First-principles data

Ag3 Al1 In2 Pd3 Pt3 in Cmm2, no. 35 by PET-OMat-S (machine-learned potential) → incompressibility 131 GPa
Cl1 N3 Si1 in P21/m, no. 11 by r2SCAN → incompressibility 8 GPa
Co1 Cu4 Ta1 in F-43m, no. 216 by PET-OMat-S (machine-learned potential) → incompressibility 179 GPa
Ti2ZnGe in I4/mmm by MACE-MPA-0 (machine-learned potential) → incompressibility 132 GPa
NaLi3Se2 in P-4m2 by PBEsol → incompressibility 32 GPa
Ba1 Li1 Na1 O4 Sn1 in I-4, no. 82 by PBEsol → incompressibility 69 GPa
FeNi2Cu in P4/mmm by PBEsol → incompressibility 199 GPa
Ge1 Pt3 Sr2 in R-3m, no. 166 by MACE-MPA-0 (machine-learned potential) → incompressibility 94 GPa
Ga6 In1 Sb7 in R3m, no. 160 by PBEsol → incompressibility 50 GPa
Cl1 Cs1 K1 O2 in Cm, no. 8 by HSE06 → incompressibility 16 GPa
Al1 As1 In2 P2 in P-3m1, no. 164 by PET-OMat-S (machine-learned potential) → incompressibility 74 GPa
Al3 As2 Ga1 P1 Sb1 in P1, no. 1 by PBEsol → incompressibility 69 GPa
Ba2AuO2Br in R-3m by BEEF-vdW → incompressibility 37 GPa
Cd3 Hg1 Mg2 S3 Te3 in P31m, no. 157 by LDA → incompressibility 51 GPa
C1 K1 P1 in Cc, no. 9 by LDA → incompressibility 11 GPa
K1 Te1 in Pbam, no. 55 by PET-OMAD-S (machine-learned potential) → incompressibility 17 GPa